Calculated properties

PBEsol predicts that a neutral Sb interstitial in BaMoSbO6 [P312] (27-atom cell) (remark: doubtful: the cell isn't fully relaxed) has a density of states within about 0.4 eV of the Fermi level of 0.104 states/eV per atom. MACE-MPA-0 (machine-learned potential) predicts that CoMoAs2 [P63/mmc, no. 194] (remark: without LO-TO splitting) has a highest zone-center phonon frequency of 239 cm⁻¹. r²SCAN+SOC predicts that a neutral In vacancy (site 2 of 5) in In7GaP6Sb2 [Cm] (32-atom cell, from the pure elements) (remark: doubtful: it includes the strain energy of another functional's geometry) has a formation energy of 3.17 eV. HSE12s gives the (100) surface of FePdNi3 [P-1] (8.2 Å film) (remark: doubtful: it includes the strain energy of another functional's geometry) a surface energy of 1.40 J/m². r2SCAN predicts that a ZrPtZn2(1 1 0) slab [F-43m, no. 216] (slab thickness = 4.5 Å) has a mean distance to the nearest neighbour of 2.616 Å, a distance between the film's outermost nuclei of 3.206 Å and a shortest distance between two atoms of 2.567 Å. PET-OMAD-S (machine-learned potential) predicts that Sr on the Ca site in CaMgNiGe2 [I-4m2, no. 119] (1 out of 5) has a substitution energy of 0.11 eV. PBEsol gives a Zr2Ag4Zn3(0 0 1) slab [Fmmm, no. 69] (slab thickness = 13.4 Å) a theoretical band gap of 0.00 eV. rMS-RPBEl gives PdAu4 [I4/m, no. 87] a density of states within about 0.4 eV of the Fermi level of 0.333 states/eV per atom. HSE06 gives Sc4Si2TeSe [P2/m] (remark: doubtful: it includes the strain energy of another functional's geometry) an energy of mixing from Sc2SiTe and Sc2SiSe in the R-3m structure of 17.03 meV/atom. r2SCAN predicts that BaPdInSn2 [I4mm, no. 107] has a lattice constant a of 4.901 Å, a lattice constant c of 11.35 Å, a density of 7.261 g/cm³, a mean distance to the nearest neighbour of 2.875 Å and a shortest distance between two atoms of 2.682 Å. HSE06+D3(BJ) gives a 2D form of USeO5 [P21/m, no. 11] (2 ML) a theoretical smallest direct gap of 4.250 eV. r2SCAN gives an ordered Cs0.75Na0.25Te(0 1 0) slab [Immm, no. 71] (slab thickness = 16.1 Å) a surface energy of 0.32 J/m². PET-OMat-S (machine-learned potential) predicts that a MnCoGe(10-10) slab [P63/mmc, no. 194] (slab thickness = 10.4 Å) has a surface energy of 1.78 J/m². SevenNet-0 (machine-learned potential) predicts that CaNbIr2Al [I-4m2, no. 119] has a bulk modulus of 130 GPa. r2SCAN predicts that La2Pt3ZnSn4 [P-4m2, no. 115] has a theoretical band gap of 0.00 eV. r2SCAN gives ordered Mo0.5W0.5Ni4 [P2/m, no. 10] a density of 10.51 g/cm³, a mean distance to the nearest neighbour of 2.479 Å, a lattice constant a of 4.480 Å, a lattice constant b of 2.577 Å, a lattice constant c of 10.37 Å and a β of the conventional cell of 98.43 °.